First-principles data

amorphous In-Ga-Zn oxide (In:Ga:Zn = 1:4:1), Ga atom (neighbours O at 1.89, 1.94, 1.94 and 2.20 Å; H at 1.57 Å; nearest metal Ga at 2.86 Å; 1.57 Å from the defect) at an O vacancy holding two H (charge 0; as two H on metals; the missing O was bonded to 1 In and 2 Ga; nearest metals Ga at 2.1 Å, Ga at 2.4 Å, In at 2.5 Å, Ga at 2.9 Å and Ga at 3.3 Å) by HSE06 ΔSCF on r2SCAN geometries (remark: not checked against measurements; a learned potential made the glass) → Ga 2p BE shift vs. mean Ga BE of the defect-free film -0.11 eV
non-crystalline In–Ga–Zn oxide with [In]:[Ga]:[Zn] = 2:1:1, Ga atom (neighbours O at 1.88, 1.89, 1.91, 1.96 and 2.19 Å; nearest metal Zn at 2.94 Å), defect-free, quenched sample 5 by r2SCAN ΔSCF (remark: not checked against measurements; a learned potential made the glass) → Ga 2p BE shift vs. mean Ga BE of the defect-free film -0.22 eV
a-InGaZnO4 obtained at a quenching rate of 3 K ps⁻¹, nearest metal to an H on metal at an O vacancy holding one H (charge -1; with two electrons trapped on metals) by r2SCAN ΔSCF (remark: not checked against measurements; a learned potential made the glass; without the cell's charged background, about 0.2 eV higher per unit of positive charge; most sites may ionize in a larger cell; some sites include a lasting rearrangement of the glass; most sites are probably less stable than at charge +1) → Ga 2p XPS binding-energy shift from the element's average in the defect-free film (mean over 6 Ga-occupied sites) -0.16 eV, lower end of the range of Ga 2p binding-energy shifts ΔE_b at 6 Ga sites (zero at the Ga mean of the film without defects) -0.63 eV, Ga 2p core-level binding energy shift relative to the Ga average in the defect-free film (maximum over 6 sites where the atom is Ga) 0.16 eV
non-crystalline In–Ga–Zn oxide with [In]:[Ga]:[Zn] = 3:2:1, Ga atom (neighbours O at 1.81, 1.85 and 1.89 Å; H at 1.61 Å; nearest metal Ga at 3.19 Å; 1.61 Å from the defect) at an O vacancy holding two H (charge +2; as one H on metal and a hydroxyl; the missing O was bonded to 2 In, 1 Ga and 1 Zn; nearest metals Ga at 1.9 Å, Zn at 2.4 Å, In at 2.7 Å, In at 3.0 Å and In at 3.7 Å) by LAK ΔSCF on r2SCAN geometries (remark: not checked against measurements; a learned potential made the glass; without the cell's charged background, about 0.2 eV higher per unit of positive charge) → Ga 2p BE shift vs. mean Ga BE of the defect-free film 0.26 eV
beta-gallia (C2/m, no. 12), magnesium at the gallium position (Mg_Ga), charge -1, on the Ga site with 6 O at 1.94 to 2.07 Å, atom: Ga with 6 O at 1.90 to 2.11 Å, 3.0 Å from the defect by HSE06 ΔSCF on r2SCAN geometries (remark: such values missed their lab check, which had only other elements) → Ga 2p core-level shift relative to the same site in the perfect crystal -0.50 eV, Ga 2p XPS chemical shift vs. the mean of all gallium sites in the defect-free crystal -0.55 eV
a-HfO2 on a-InGaZnO4, Ga atom (bonded to 3 O at 1.91 to 2.00 Å and 1 In at 2.96 Å; 1.6 Å from the defect's centre; 6.6 Å into the amorphous InGaZnO4 from the interface) at an O vacancy (charge 0; 6.5 Å into the amorphous InGaZnO4 from the interface) in a stack by PBEsol ΔSCF on HSE06 geometries (remark: atoms' shifts narrowly missed their lab check; one small model of the interface) → Ga 2p binding energy shift with respect to the same atom without the defect -0.42 eV, Ga 2p chemical shift due to initial-state effects, relative to the same atom in the defect-free system 0.28 eV, final-state term of ΔE_B(Ga 2p) relative to the same atom in the defect-free model -0.70 eV
GaAs (gallium(III) arsenide), nitrogen at the arsenic position (N_As), charge 0, atom: Ga with 1 N at 2.07 Å and 3 As at 2.50 to 2.51 Å, 2.1 Å from the defect by r2SCAN ΔSCF (remark: such values missed their lab check, which had only other elements; one k-point can split like atoms by about 0.3 eV) → Ga 2p BE shift vs. pristine crystal 0.29 eV, Ga 2p initial-state CLS vs. defect-free bulk 0.16 eV, screening contribution to the Ga 2p binding-energy shift with respect to the pristine crystal 0.13 eV
GaN (gallium(III) nitride), nitrogen–nitrogen complex (N_i–N_i), charge +2, atom: Ga with 5 N at 1.85 to 2.39 Å and 2 Ga at 2.68 Å, 1.9 Å from the defect by HSE06 ΔSCF on r2SCAN geometries (remark: such values missed their lab check, which had only other elements) → Ga 2p BE shift vs. pristine crystal 1.43 eV
a-HfO2 on a-InGa3Zn2O8, Ga atom (bonded to 5 O at 1.83 to 2.11 Å; 2.2 Å from the defect's centre; 2.5 Å into the amorphous InGa3Zn2O8 from the interface) at an O vacancy (charge +2; 2.5 Å into the amorphous InGa3Zn2O8 from the interface) in a stack by r2SCAN ΔSCF on HSE06 geometries (remark: atoms' shifts narrowly missed their lab check; one small model of the interface; includes a wider rearrangement of the stack) → gallium 2p binding energy minus its average over the interior of the amorphous InGa3Zn2O8 lacking the defect 0.18 eV
non-crystalline In–Ga–Zn oxide with [In]:[Ga]:[Zn] = 1:3:2, Ga atom (neighbours O at 1.86, 1.89, 1.95 and 2.11 Å; H at 1.70 Å; nearest metal Zn at 2.87 Å; 1.7 Å from the defect) at an O vacancy holding one H (charge -1; as H on metal; the missing O was bonded to 3 Ga and 1 Zn; nearest metals Ga at 2.0 Å, Ga at 2.2 Å, Ga at 2.4 Å, Zn at 2.4 Å and Ga at 3.0 Å) by r2SCAN ΔSCF (remark: not checked against measurements; a learned potential made the glass; it may ionize in a larger cell; metals trap two of the electrons, and in HSE06 such forms are almost never as stable as charge +1; includes a lasting rearrangement of the glass; without the cell's charged background, about 0.2 eV higher per unit of positive charge) → Ga 2p BE shift vs. mean Ga BE of the defect-free film -0.09 eV
non-crystalline In–Ga–Zn oxide with [In]:[Ga]:[Zn] = 1:2:1, Ga atom (neighbours O at 1.83, 1.83 and 1.85 Å; H at 1.64 Å; nearest metal In at 3.09 Å; 1.64 Å from the defect) at an O vacancy holding one H (charge +1; as H on metal; the missing O was bonded to 1 In, 1 Ga and 1 Zn; nearest metals Ga at 1.7 Å, Zn at 1.9 Å, In at 2.9 Å, Zn at 3.5 Å and Ga at 3.5 Å) by LAK ΔSCF on r2SCAN geometries (remark: not checked against measurements; a learned potential made the glass; includes a lasting rearrangement of the glass; without the cell's charged background, about 0.2 eV higher per unit of positive charge) → Ga 2p BE shift vs. mean Ga BE of the defect-free film -0.04 eV
a-InGaO (In:Ga = 1:2), Ga atom (neighbours O at 1.81, 1.83 and 1.88 Å; H at 1.66 Å; nearest metal Ga at 3.04 Å; 1.66 Å from the defect) at an O vacancy holding one H (charge +1; as H on metal; the missing O was bonded to 2 In and 1 Ga; nearest metals Ga at 1.9 Å, In at 2.2 Å, In at 2.4 Å, Ga at 3.0 Å and Ga at 3.4 Å) by LAK ΔSCF on r2SCAN geometries (remark: not checked against measurements; a learned potential made the glass; without the cell's charged background, about 0.2 eV higher per unit of positive charge) → Ga 2p BE shift vs. mean Ga BE of the defect-free film 0.34 eV
a-HfO2 on a-In3GaZn2O8, Ga atom (bonded to 4 O at 1.79 to 1.95 Å; 6.1 Å from the defect's centre; 1.1 Å into the amorphous In3GaZn2O8 from the interface) at an O vacancy with added H (charge +3; 0.3 Å into the amorphous HfO2 from the interface) in a stack by r2SCAN ΔSCF on HSE06 geometries (remark: atoms' shifts narrowly missed their lab check; one small model of the interface; includes a wider rearrangement of the stack; atoms move off their sites; the passivant doesn't stay bonded at the defect) → gallium 2p binding energy minus its average over the interior of the amorphous In3GaZn2O8 lacking the defect 0.53 eV
non-crystalline In–Ga–Zn oxide with [In]:[Ga]:[Zn] = 4:1:1, Ga atom (with a share of the trapped electrons; neighbours O at 1.85, 1.87 and 1.90 Å; nearest metal In at 2.79 Å; 1.66 Å from the defect) at an O vacancy holding one H (charge -1; as H on metal; the missing O was bonded to 4 In; nearest metals Ga at 1.7 Å, In at 1.7 Å, In at 1.8 Å, In at 3.2 Å and Zn at 3.6 Å) by r2SCAN ΔSCF (remark: not checked against measurements; a learned potential made the glass; it may ionize in a larger cell; metals trap two of the electrons, and in HSE06 such forms are almost never as stable as charge +1; without the cell's charged background, about 0.2 eV higher per unit of positive charge) → Ga 2p BE shift vs. mean Ga BE of the defect-free film -0.64 eV
a-InGaO (In:Ga = 3:1), Ga atom (neighbours O at 1.88, 1.90, 1.93, 1.95 and 2.12 Å; nearest metal In at 3.05 Å), defect-free, quenched sample 1 by LAK ΔSCF on r2SCAN geometries (remark: not checked against measurements; a learned potential made the glass) → Ga 2p BE shift vs. mean Ga BE of the defect-free film -0.33 eV
amorphous Ga-Zn oxide (Ga:Zn = 2:1), Ga atom (with a share of the trapped electrons; neighbours O at 1.88, 1.90 and 1.99 Å; nearest metal Ga at 2.40 Å; 3.27 Å from the defect) at an O vacancy holding one H (charge -1; as H on metal; the missing O was bonded to 3 Ga; nearest metals Ga at 1.9 Å, Ga at 1.9 Å, Ga at 2.3 Å, Zn at 3.2 Å and Ga at 3.3 Å) by r2SCAN ΔSCF (remark: not checked against measurements; a learned potential made the glass; metals trap two of the electrons, and in HSE06 such forms are almost never as stable as charge +1; without the cell's charged background, about 0.2 eV higher per unit of positive charge) → Ga 2p BE shift vs. mean Ga BE of the defect-free film -0.61 eV
non-crystalline In–Ga–Zn oxide with [In]:[Ga]:[Zn] = 1:1:4, random atom, defect-free by LAK ΔSCF on r2SCAN geometries (remark: not checked against measurements; a learned potential made the glass) → mean shift in Ga 2p core-electron binding energy (ΔCEBE) across 8 sites, measured from the gallium average in the defect-free film 0.04 eV, shift in Ga 2p core-electron binding energy (ΔCEBE) from the Ga average of the film without defects, minimum of 8 sites -0.25 eV, highest Ga 2p core-level shift among 8 sites, relative to the mean Ga 2p binding energy of the defect-free film 0.47 eV, Ga 2p ΔBE spread (1σ over 8 sites) 0.23 eV, mean shift in In 3d core-electron binding energy (ΔCEBE) across 8 sites, measured from the indium average in the defect-free film -0.01 eV, shift in In 3d core-electron binding energy (ΔCEBE) from the In average of the film without defects, minimum of 8 sites -0.34 eV
a-InGaO (In:Ga = 1:5), Ga atom (neighbours O at 1.89, 1.90, 1.93 and 2.20 Å; H at 1.55 Å; nearest metal Ga at 2.69 Å; 1.55 Å from the defect) at an O vacancy holding one H (charge -1; as H on metal; the missing O was bonded to 3 Ga; nearest metals Ga at 2.1 Å, Ga at 2.2 Å, Ga at 2.3 Å, Ga at 3.1 Å and Ga at 3.7 Å) by LAK ΔSCF on r2SCAN geometries (remark: not checked against measurements; a learned potential made the glass; metals trap two of the electrons, and in HSE06 such forms are almost never as stable as charge +1; includes a lasting rearrangement of the glass; without the cell's charged background, about 0.2 eV higher per unit of positive charge) → Ga 2p BE shift vs. mean Ga BE of the defect-free film -0.17 eV
a-InGaO (In:Ga = 2:1), random atom, defect-free by LAK ΔSCF on r2SCAN geometries (remark: not checked against measurements; a learned potential made the glass) → mean shift in Ga 2p core-electron binding energy (ΔCEBE) across 4 sites, measured from the gallium average in the defect-free film 0.03 eV, shift in Ga 2p core-electron binding energy (ΔCEBE) from the Ga average of the film without defects, minimum of 4 sites -0.13 eV, highest Ga 2p core-level shift among 4 sites, relative to the mean Ga 2p binding energy of the defect-free film 0.23 eV, Ga 2p ΔBE spread (1σ over 4 sites) 0.16 eV, mean shift in In 3d core-electron binding energy (ΔCEBE) across 4 sites, measured from the indium average in the defect-free film -0.06 eV, shift in In 3d core-electron binding energy (ΔCEBE) from the In average of the film without defects, minimum of 4 sites -0.09 eV
HfO2/GaN(0001) stack, Ga atom (bonded to 4 N at 1.93 to 2.02 Å; 1.6 Å into the GaN from the interface at the N face (000-1) of GaN) in a stack by PBEsol ΔSCF on HSE06 geometries (remark: atoms' shifts narrowly missed their lab check; one small model of the interface) → ΔBE(Ga 2p) vs. the GaN interior mean -0.05 eV, Ga 2p BE shift due to initial-state effects, relative to the average BE inside the GaN 0.00 eV, final-state (relaxation) component of the Ga 2p chemical shift referenced to the mean peak position inside the GaN -0.05 eV
pseudomorphic Al0.5Ga0.5N/GaN(0001), Ga atom (bonded to 4 N at 1.94 to 1.96 Å; 6.2 Å into the GaN from the interface at the Ga face (0001) of GaN) in a stack by PBEsol ΔSCF on HSE06 geometries (remark: atoms' shifts narrowly missed their lab check; one small model of the interface; the alloy is an ordered stand-in) → ΔBE(Ga 2p) vs. the GaN interior mean 0.00 eV, Ga 2p BE shift due to initial-state effects, relative to the average BE inside the GaN 0.00 eV, final-state (relaxation) component of the Ga 2p chemical shift referenced to the mean peak position inside the GaN 0.00 eV
a-Al2O3 on a-InGaZnO4, Ga atom (bonded to 3 O at 1.78 to 1.95 Å and 1 N at 1.93 Å; bonded to the added N; 4.1 Å into the amorphous InGaZnO4 from the interface) at an O vacancy with added N (charge +2; spin moment 1 μB; 2.6 Å into the amorphous InGaZnO4 from the interface) in a stack by HSE06 ΔSCF (remark: atoms' shifts narrowly missed their lab check; one small model of the interface; the mean of any spin-split line; includes a wider rearrangement of the stack; atoms move off their sites) → gallium 2p binding energy minus its average over the interior of the amorphous InGaZnO4 lacking the defect 0.30 eV